We ran r2SCAN+rVV10 on LaPTe (space group P2_1/m) and found that its electric field gradient Vzz at Te is 8.21 ×10²¹ V/m² and its ηQ(Te) is 0.34. When Y4SnSeS2 (space group P2/m) is calculated with DFT-r2SCAN, the electric field gradient Vzz at Sn is 2.79 ×10²¹ V/m², the ηQ(Sn) is 0.35, the electric field gradient Vzz at Se is 4.00 ×10²¹ V/m² and the ηQ(Se) is 0.96. When Ti6MoRh5 (space group Cmmm) is calculated with DFT-r2SCAN, the electric field gradient Vzz at Mo is -0.16 ×10²¹ V/m², the ηQ(Mo) is 0.97, the magnitude of CQ(Mo) is 0.084 MHz and the maximum molybdenum nuclear quadrupole resonance (NQR) frequency is 0.022 MHz. When PdHg (space group P2_13) is calculated with DFT-r2SCAN, the electric field gradient Vzz at Pd is 1.25 ×10²¹ V/m², the ηQ(Pd) is 0.00, the magnitude of CQ(Pd) is 19.9 MHz and the maximum palladium nuclear quadrupole resonance (NQR) frequency is 5.96 MHz.